{"formula": "TiCoAl", "sg": "Cmcm", "case": "(001) surface, 10.0 Å film", "xc": "HSE06", "DOS near EF (about ±0.2 eV) [states/eV per atom]": 0.480}
{"formula": "Sc2Te", "sg": "C2/m, No. 12", "case": "(100) surface plane, 15.0 Å thick layer", "xc": "HSE06", "DOS near EF (about ±0.2 eV) [states/eV per atom]": 0.510}
{"formula": "TiMoC2", "sg": "R-3m, No. 166", "case": "(10-10) surface plane, 4.4 Å thick layer", "xc": "N12-SX", "DOS near EF (about ±0.2 eV) [states/eV per atom]": 0.241}
{"formula": "CaMgLaAg", "sg": "P4mm, No. 99", "xc": "HSE06", "DOS near EF (about ±0.2 eV) [states/eV per atom]": 0.671, "average Fermi velocity [10⁵ m/s]": 4.066}
{"formula": "Co3CuAl2", "sg": "P4mm", "case": "(110) surface, 5.9 Å film", "xc": "r2SCAN", "DOS near EF (about ±0.2 eV) [states/eV per atom]": 0.621, "spin polarisation in the vicinity of the Fermi level [%]": -52.08, "largest local magnetic moment (spin contribution) [μB]": 1.753}
{"formula": "MoNiB2", "case": "(001) surface slab, ca. 13 Å thick, in the ordered crystal's own setting, outermost Ni sites occupied by Co", "xc": "HSE06", "DOS near EF (about ±0.2 eV) [states/eV per atom]": 0.240, "spin polarisation in the vicinity of the Fermi level [%]": -0.47, "largest local magnetic moment (spin contribution) [μB]": 1.430}
{"formula": "V2Ru3Ge2", "sg": "R3m, No. 160", "case": "(11-20) surface plane, 8.3 Å thick layer", "xc": "r2SCAN+SOC", "DOS near EF (about ±0.2 eV) [states/eV per atom]": 0.553}
{"formula": "CaScTiPt2", "sg": "I-4m2", "case": "(100) surface, 6.6 Å film", "xc": "HSE06", "DOS near EF (about ±0.2 eV) [states/eV per atom]": 0.703}
{"formula": "Y3AuAl3Ge2", "sg": "P-62m", "xc": "r2SCAN+SOC", "DOS near EF (about ±0.2 eV) [states/eV per atom]": 0.463}
{"formula": "Cu3Au-type PuPd3", "xc": "OFR2", "DOS near EF (about ±0.2 eV) [states/eV per atom]": 3.490, "average Fermi velocity [10⁵ m/s]": 1.048}
{"formula": "TaW5Mo4", "sg": "P4/mmm", "case": "(110) surface, 4.5 Å film", "xc": "PBEsol", "remark": "doubtful", "DOS near EF (about ±0.2 eV) [states/eV per atom]": 1.032}
{"formula": "Nb2In5", "case": "(100) surface slab, thickness ≈ 10 Å, Zn substituted for the outermost In", "xc": "PBEsol", "DOS near EF (about ±0.2 eV) [states/eV per atom]": 0.818}
{"formula": "CoPdNi2", "sg": "P-6m2, No. 187", "xc": "vdW-DF-C09", "DOS near EF (about ±0.2 eV) [states/eV per atom]": 1.271, "average Fermi velocity [10⁵ m/s]": 2.703, "spin polarisation in the vicinity of the Fermi level [%]": -71.81, "largest local magnetic moment (spin contribution) [μB]": 1.721}
{"formula": "Sr5Ca2", "sg": "C2/c, No. 15", "case": "(001) surface plane, 5.3 Å thick layer", "xc": "r2SCAN", "DOS near EF (about ±0.2 eV) [states/eV per atom]": 1.139}
{"formula": "VIr2", "sg": "I4_1/amd, No. 141", "case": "(001) surface plane, 17.3 Å thick layer", "xc": "LDA", "DOS near EF (about ±0.2 eV) [states/eV per atom]": 1.110, "largest local magnetic moment (spin contribution) [μB]": 0.000}
{"formula": "Heusler ScPd2Al", "case": "(110) surface plane, 6.7 Å thick layer", "xc": "mBEEF", "DOS near EF (about ±0.2 eV) [states/eV per atom]": 0.652}
{"formula": "NdIrSi3", "sg": "I4mm, No. 107", "case": "(100) surface plane, 4.2 Å thick layer", "xc": "PBEsol", "DOS near EF (about ±0.2 eV) [states/eV per atom]": 1.252, "spin polarisation in the vicinity of the Fermi level [%]": 58.98, "largest local magnetic moment (spin contribution) [μB]": 3.281}
{"formula": "Cu2Al", "case": "(10-10) surface slab, parent-cubic {211} orientation, thickness of about 11 Å, with replacement of the outermost aluminum by indium", "xc": "PBEsol", "DOS near EF (about ±0.2 eV) [states/eV per atom]": 0.315}
{"formula": "MgSc3Zn", "case": "(010) surface slab, ~10 Å slab cut parallel to {001} of the tetragonal parent structure, with Y occupying the outermost Sc sites", "xc": "PBEsol", "DOS near EF (about ±0.2 eV) [states/eV per atom]": 1.104}
{"formula": "Sc2RuPd", "sg": "P4/mmm, No. 123", "case": "(110) surface plane, 6.8 Å thick layer", "xc": "r2SCAN", "DOS near EF (about ±0.2 eV) [states/eV per atom]": 0.683}
{"formula": "Sc2PBi", "sg": "R-3m, No. 166", "case": "(11-20) surface plane, 9.5 Å thick layer", "xc": "BEEF-vdW", "DOS near EF (about ±0.2 eV) [states/eV per atom]": 0.555}
{"formula": "BaPdGe3", "case": "(100) surface slab, with a thickness of about 9 Å", "xc": "BLYP", "remark": "doubtful", "DOS near EF (about ±0.2 eV) [states/eV per atom]": 0.403}
{"formula": "Cu2AsSe2S", "sg": "Cmc2_1, No. 36", "case": "(010) surface plane, 11.0 Å thick layer", "xc": "PBEsol", "DOS near EF (about ±0.2 eV) [states/eV per atom]": 0.542}
{"formula": "Zr2TiNbN4", "sg": "P-6m2", "xc": "BEEF-vdW", "DOS near EF (about ±0.2 eV) [states/eV per atom]": 0.431}
{"formula": "AuAg", "sg": "Pmma", "case": "(100) surface, 11.9 Å film", "xc": "r2SCAN+SOC", "DOS near EF (about ±0.2 eV) [states/eV per atom]": 0.289}
{"formula": "Ta5Ru", "case": "(010) surface slab, approximately 14 Å thick, {110} in cubic notation", "xc": "AM05", "DOS near EF (about ±0.2 eV) [states/eV per atom]": 0.864}
{"formula": "MgZrPtAg", "sg": "F-43m, No. 216", "xc": "HSE06", "DOS near EF (about ±0.2 eV) [states/eV per atom]": 0.559, "average Fermi velocity [10⁵ m/s]": 5.168}
{"formula": "Ti3Nb2", "sg": "I4/mmm, No. 139", "case": "(001) surface plane, 21.8 Å thick layer", "xc": "r2SCAN", "DOS near EF (about ±0.2 eV) [states/eV per atom]": 1.643}
{"formula": "CaSn2", "sg": "R-3m, No. 166", "case": "(11-20) surface plane, 6.6 Å thick layer", "xc": "LDA", "DOS near EF (about ±0.2 eV) [states/eV per atom]": 0.858}
{"formula": "Ba3Ca4", "sg": "I4/mmm, No. 139", "case": "(101) surface plane, 9.2 Å thick layer", "xc": "PBEsol", "DOS near EF (about ±0.2 eV) [states/eV per atom]": 1.513}
{"formula": "ScFeSi", "sg": "I4/mmm, No. 139", "xc": "HSE06", "DOS near EF (about ±0.2 eV) [states/eV per atom]": 0.225}
{"formula": "Ta5Mo4Pt", "sg": "P4/mmm, No. 123", "case": "(110) surface plane, 4.6 Å thick layer", "xc": "r2SCAN", "DOS near EF (about ±0.2 eV) [states/eV per atom]": 1.002}